{"formula": "amorphous In-Ga-O with In:Ga = 2:1", "case": "In atom (bonded to 6 O at 2.12 to 2.36 Å) (the lower in coupling of 2 such), defect-free, melt-quenched sample 3", "xc": "DFT-r2SCAN", "remark": "such values missed their lab check, which had only other elements; a learned potential made the glass; the sign means little, as η is near 1", "C_Q(¹¹⁵In) [MHz]": -178, "asymmetry ηQ of the quadrupole coupling tensor": 0.97}
{"formula": "a-InGaZnO (In:Ga:Zn = 1:1:4)", "case": "In atom (bonded to 6 O at 2.13 to 2.34 Å), defect-free, melt-quenched sample 5", "xc": "DFT-r2SCAN", "remark": "such values missed their lab check, which had only other elements; a learned potential made the glass", "C_Q(¹¹⁵In) [MHz]": -107, "asymmetry ηQ of the quadrupole coupling tensor": 0.76}